First-principles data

formula  space group  functional  result
Sr8ON4  F-43m  r2SCAN+rVV10  O 2p orbital occupancy per atom 5.4; VBM-referenced center of mass of the occupied O 2p partial DOS -3.12 eV; N 2p orbital occupancy per atom 4.8; VBM-referenced center of mass of the occupied N 2p partial DOS -1.49 eV
SrMg10Ag2  Fmmm  DFT-r2SCAN  volume-normalized absorption cross section of a small nanosphere in water (400–700 nm) 13 μm²/μm³; volume-normalized absorption cross section of a small nanosphere in water (700–1350 nm) 2.6 μm²/μm³
TaWSi4  C2/m  DFT-r2SCAN  DOS(EF) 0.23 per eV per atom
SrZnSn(PO4)2  P-1  r2SCAN + spin-orbit coupling  r2SCAN band gap with spin-orbit coupling 3.84 eV
HfZr2Au  P4/mmm  DFT-r2SCAN  volume per atom 21.3 Å³ per atom
PtAg14Au  Amm2  DFT-r2SCAN  volume per atom 17.1 Å³ per atom
YSc2Ni4Si4  Immm  DFT-r2SCAN  plasma frequency 2.72 eV; root-mean-square Fermi velocity 3.30 ×10⁵ m/s; ρ0 × λ 24.1 ×10⁻¹⁶ Ω m²; smallest intraband plasma frequency 2.00 eV; plasma frequency along the direction where it is highest 3.38 eV; product of bulk resistivity and mean free path (ρ0λ) along the optimal axis 17.5 ×10⁻¹⁶ Ω m²
CaB5O7F3  Cmc21  r2SCAN shifted to the HSE06 gap  RI at 589 nm (along a) 1.56; refractive index for 589 nm light polarised parallel to the b-axis 1.50; refractive index along the c axis at 589 nm 1.54